Simulation summary

V3Tl2KF12 [R-3m] by r2SCAN + spin-orbit coupling → orbital moments (spins along c, V) -0.045 μB, orbital moments (spins along a, V) -0.029 μB
HfRhCuZn [I-4m2] by DFT-r2SCAN → states at Fermi level with spin-orbit coupling 0.26 per eV per atom, cohesive energy with spin-orbit coupling 4.63 eV/atom
OsGdEu2O6 [R-3] by DFT-r2SCAN → net magnetic moment 1.80 μB/atom
GaNa3B4O9 [P21/m] by DFT-r2SCAN → nearest neighbours (B–O) 1.37 Å, nearest neighbours (Ga–O) 1.83 Å, nearest neighbours (Na–O) 2.19 Å
AuMgKSe2 [Cmme] by r2SCAN+rVV10 → nearest neighbours (Au–Se) 2.43 Å, nearest neighbours (Mg–Se) 2.61 Å, nearest neighbours (K–Se) 3.38 Å
ZrY [Cmcm] by DFT-r2SCAN → resistivity times mean free path along worst axis 20.5 ×10⁻¹⁶ Ω m²
K2NaIrO4 [I-4] by DFT-r2SCAN → effective density of valence states at 300 K 7.9e+20 per cm³, distance to the next valence band of its spin 0.00 eV, distance to the valence top of the other spin 0.90 eV
Cs2NiAuO4 [Fdd2] by r2SCAN+U+rVV10 shifted to the HSE06 gap → refractive index at long wavelengths 1.85, electronic permittivity 3.42, refractive index at 589 nm 1.92, birefringence at long wavelengths 0.413, birefringence at 589 nm 0.517, onset of direct absorption at 1 per μm 3.04 eV
PuCsH2Br8 [P-1] by r2SCAN+rVV10 shifted to the HSE06 gap → theoretical onset above band gap 0.16 eV, onset of direct absorption at 10 per μm 1.88 eV, direct absorption at 589 nm 12 per μm, efficiency of an ideal solar cell 0.5 μm thick by direct absorption 26.4 %
Al3Ir2NiTi2Hf [Amm2] by DFT-r2SCAN → colour CIELAB (L*) 78, colour CIELAB (a*) 2, colour CIELAB (b*) 2, colour CIELAB (C*) 3
C14H13F3O5 [P-1] by r2SCAN+rVV10 → formation energy -0.50 eV/atom
KLaSiS4 [P21/m] by r2SCAN+rVV10 → bulk over shear modulus 2.31, longitudinal sound speed 3.76 km/s, transverse sound speed 1.97 km/s, mean sound speed 2.20 km/s, Debye temperature 224 K, minimum lattice thermal conductivity 0.50 W/(m K)
Ta4PuS8 [C2/m] by DFT-r2SCAN → formation energy -1.36 eV/atom
RuMnTi2 [P4/mmm] by DFT-r2SCAN → magnetisation 0.14 T, spin polarisation at Fermi level -54 %
YLaAsTe [R3m] by r2SCAN+rVV10 → elastic constant (C11) 122 GPa, elastic constant (C12) 34.9 GPa, elastic constant (C13) 52.4 GPa, elastic constant (C33) 106 GPa, elastic constant (C44) 58.0 GPa, elastic constant (C14) 22.9 GPa
Cs3Pb2C3O9I [C2/m] by DFT-r2SCAN → gap slope with pressure -40.7 meV/GPa, theoretical gap slope with log volume 0.63 eV, theoretical least direct gap slope with log volume -0.09 eV, hydrostatic bulk modulus 15.5 GPa